Calculated properties

* Ti(OiPr)4 adsorbed on fluorinated α-Al2O3(0001), with 15.3 bridging F per nm², intact molecule, surface coverage 0.73 nm^-2: rev-vdW-DF2//r2SCAN+rVV10 (remark: not checked against measurements) adsorption energy (negative if bound) -0.70 eV
* 0.5 ML O(3-fold hollow)/Mo(110)-(2×1), surface Mo atom (bonded to 2 O and 10 Mo, and to O of the adsorbate; 1.1 Å below the adsorbate-free surface's top heavy atom) beside intact adsorbed W(CO)6, at a coverage of 0.89/nm²: r2SCAN ΔSCF on r2SCAN+rVV10 geometries (remark: its lab check passed, but had no case like this; at best metastable, as a reacted form is lower) core-level Mo 3d5/2 binding energy (from the Fermi level, calibrated to one measured line) 228.30 eV, core-level Mo 3d5/2 binding-energy shift (relative to the substrate's own line) 0.40 eV, initial-state part of the Mo 3d5/2 shift (relative to the substrate's own line) 0.46 eV, final-state (screening) part of the Mo 3d5/2 shift (relative to the substrate's own line) -0.06 eV
* gaseous Si(NEt2)2, name: bis(diethylamido)silicon: ωB97X-D3(BJ) Hirshfeld charge on the Si atom 0.15 e, Hirshfeld charge on each diethylamido ligand -0.07 e
* interstitial H in a stack of amorphous ZrO2 between TiN(001) electrodes with 5.2 more O per nm², 8.1 Å from the electrode's outer plane at interface 1, in the amorphous ZrO2, 8.6×10¹³ per cm²: LAK (remark: one site in one model) charge state at the electrode's Fermi level 1 e, number of Bader electrons that the electrode gains from the defect 0.34, Bader charge of the H atom 0.57 e
* amorphous ternary oxide containing indium and gallium in a mole ratio of 2 to 1, In atom (bonded to 5 O; 2.88 Å from the defect) at interstitial H (charge +1; as a hydroxyl; nearest metals In at 2.6 Å, In at 2.6 Å, In at 2.9 Å, In at 3.2 Å and Ga at 3.4 Å): r2SCAN (remark: such values missed their lab check, which had only other elements; a learned potential made the glass) quadrupole coupling C_Q of ¹¹⁵In -411 MHz, field-gradient asymmetry η 0.36
* an isolated pair of neutral Al and Pb atoms, lowest electronic state found, relative to the separate atoms: scalar-relativistic MP2 (remark: not checked against measurements; lacks spin-orbit coupling, which matters here) interaction energy (1.6 Å apart) 11.31 eV, interaction energy (1.8 Å apart) 4.492 eV, interaction energy (2 Å apart) 0.967 eV, interaction energy (2.2 Å apart) -0.887 eV, interaction energy (2.4 Å apart) -1.766 eV
* ZrSiO4 (zirconium orthosilicate) (space group I4_1/amd, #141), Au substituting for Si: r2SCAN (remark: the spin is unsure) unpaired electrons (charge +1) 0.0, unpaired electrons (charge 0) 1, unpaired electrons (charge -1) 0.0, unpaired electrons (charge -2) 1, unpaired electrons (charge -3) 0.0, local moment on the Au atom (charge 0, in its PAW sphere) 0.27 μB
* decomposition of adsorbed SiI3N(C(CH3)(NCH3))(CH3) to adsorbed SiI2N(C(CH3)(NCH3))(CH3) and an adsorbed iodine atom on Si-terminated MnP-type RhSi(011) (lattice parameters b < a < c): rev-vdW-DF2 (remark: this method missed its lab check; a lower, chelated state may have been missed) activation barrier from the adsorbed reactant 0.00 eV
* gaseous Si(NEt2)(OMe), name: (diethylamido)(methoxo)silicon: ωB97M-V//ωB97X-D3(BJ) (remark: not checked against measurements) adiabatic ionization energy 7.91 eV
* Si(100)-(2×1) with two H per dimer, one on each dimer atom, reaction Si-H* + TiI4 → Si-I* + TiHI3, supercell area of 1.18 nm²: r2SCAN+rVV10 length of the new Si-I bond in the product 2.48 Å
* cyclo[CH(SiCl)CHCHCHCH]* → C5H5* + SiCl* on the Si-terminated IrSi(011) surface (b < a < c): RPBE//rev-vdW-DF2 (remark: not checked against measurements) reaction energy (each species adsorbed separately) -0.15 eV
* added In atom in a-Ta2O5, most stable site in each amorphous cell, cell-averaged: r2SCAN+rVV10 on r2SCAN geometries (remark: not checked against measurements; a learned potential made the glass) transition level above valence band (+3/+1) 2.37 eV
* 3C polytype of SiC (F-43m) in which indium substitutes for 1.56% of the silicon atoms (7.6×10²⁰ dopants per cm³), neutral dopants on a regular lattice, r2SCAN cell of the dopant-free crystal, SOC off: TASK on r2SCAN geometries (remark: not checked against measurements; its carriers are neither clearly free nor bound; the valence band edge is ill-defined) calculated mean energy of the majority-spin impurity band in the gap (above the valence band edge) 0.05 eV, calculated bottom of the majority-spin impurity band in the gap (above the valence band edge) -0.03 eV, calculated top of the majority-spin impurity band in the gap (above the valence band edge) 0.13 eV, filling of the majority-spin impurity band in the gap 95 %, share on In of the majority-spin impurity band in the gap 9 %, share on In's neighbors of the majority-spin impurity band in the gap 23 %
* amorphous ternary oxide containing indium and zinc in a mole ratio of 1 to 3, O atom (bonded to 1 In and 4 Zn; 2.91 Å from the defect) at an O vacancy holding one H (charge -1; as H on metal; the missing O was bonded to 1 In and 3 Zn; nearest metals Zn at 2.0 Å, Zn at 2.1 Å, Zn at 2.4 Å, In at 2.5 Å and Zn at 3.1 Å): LAK on r2SCAN geometries (remark: such values missed their lab check; a learned potential made the glass; it may ionize in a larger cell; metals trap two of the electrons, and in HSE06 such forms are almost never as stable as charge +1; includes a lasting rearrangement of the glass) quadrupole coupling C_Q of ¹⁷O 1.70 MHz
* amorphous In-Ga-Zn-O (In:Ga:Zn = 1:4:1), Ga atom (bonded to 4 O at 1.80 to 2.00 Å), defect-free quenched configuration #2: HSE06 on r2SCAN geometries (remark: such values missed their lab check; a learned potential made the glass; the sign means little, as η is near 1) quadrupole coupling C_Q of ⁷¹Ga -26.3 MHz
* an extra Ru atom in amorphous SiOₓ with x = 1.5, charge 0, mean over cells: DD-PBE0 on r2SCAN geometries (remark: not checked against measurements; the glass is a bond-switching model; an electronic state is unsure; may be too low, as a lower state was found) barrier to migrate 10 Å from its lowest site 4.18 eV